Computed values

a-Ga-Zn-O (cation ratio Ga:Zn = 1:5), Zn atom (bonded to 4 O; 3.62 Å from the defect) at an O vacancy holding one H (charge -1; as H on metal; the missing O was bonded to 2 Ga and 1 Zn; nearest metals Ga at 1.4 Å, Ga at 1.6 Å, Zn at 1.7 Å, Zn at 3.2 Å and Zn at 3.3 Å) | HSE06 on r2SCAN geometries (remark: such values missed their lab check; a learned potential made the glass; it may ionize in a larger cell; metals trap two of the electrons, and in HSE06 such forms are almost never as stable as charge +1) | quadrupole coupling C_Q of ⁶⁷Zn 22.3 MHz
a-In-Zn-O (cation ratio In:Zn = 1:2), Zn atom (bonded to 4 O; 2.87 Å from the defect) at an O vacancy (charge 0; the missing O was bonded to 3 Zn; nearest metals Zn at 1.5 Å, Zn at 1.7 Å, Zn at 1.7 Å, Zn at 2.9 Å and Zn at 3.2 Å) | LAK on r2SCAN geometries (remark: such values missed their lab check; a learned potential made the glass) | quadrupole coupling C_Q of ⁶⁷Zn -21.5 MHz
a-In-Zn-O (cation ratio In:Zn = 1:5), Zn atom (bonded to 4 O; 3.38 Å from the defect) at an O vacancy (charge +2; the missing O was bonded to 4 Zn; nearest metals Zn at 1.9 Å, Zn at 1.9 Å, Zn at 2.1 Å, Zn at 2.3 Å and Zn at 3.4 Å) | LAK on r2SCAN geometries (remark: such values missed their lab check; a learned potential made the glass; includes a lasting rearrangement of the glass) | quadrupole coupling C_Q of ⁶⁷Zn 19.5 MHz
a-Ga-Zn-O (cation ratio Ga:Zn = 1:2), Zn atom (bonded to 4 O; 3.88 Å from the defect) at interstitial H (charge -1; as a hydroxyl; nearest metals Zn at 2.4 Å, Zn at 2.4 Å, Ga at 2.5 Å, Zn at 2.9 Å and Zn at 3.1 Å) | HSE06 on r2SCAN geometries (remark: such values missed their lab check; a learned potential made the glass; metals trap two of the electrons, and in HSE06 such forms are almost never as stable as charge +1; includes a lasting rearrangement of the glass) | quadrupole coupling C_Q of ⁶⁷Zn -24.8 MHz